Ni15O16 (space group R-3m) was studied in r2SCAN+U, where its ω_p equals 1.03 eV, its root mean square (RMS) electron velocity on the Fermi surface equals 1.46 ×10⁵ m/s, its interconnect figure of merit ρλ equals 73.8 ×10⁻¹⁶ Ω m², its smallest principal plasma frequency equals 0.99 eV, its maximum Drude plasma frequency equals 1.09 eV and its ρλ along the most favorable axis equals 64.4 ×10⁻¹⁶ Ω m².